Simulation summary

β-trisilicon tetranitride, iron in an interstitial position, charge -2, spin 1, about Cs symmetry, nucleus: Si with 4 N at 1.79 to 1.89 Å and 1 Fe at 2.29 Å, 2.29 Å from the atom with the most spin, mean of 2 alike; r2SCAN on HSE06 geometries (remark: the isotropic part lacks core polarization); isotropic ²⁹Si hyperfine coupling a: 55.3 MHz; axial ²⁹Si hyperfine coupling b (A∥ = a + 2b): 1.77 MHz
Al(N(CH<sub>3</sub>)<sub>2</sub>)I2 surface species on γ-TiAl(110) cut so that Al forms the outermost layer; detailed balance with unit sticking on RPBE//rev-vdW-DF2 (remark: the same calculation in rev-vdW-DF2 missed its lab check on binding energies; some starts fell apart, so it may be short-lived); log10 of the desorption rate constant in s⁻¹ (200 °C): 5.3; log10 of the desorption rate constant in s⁻¹ (300 °C): 7.6; log10 of the desorption rate constant in s⁻¹ (400 °C): 9.2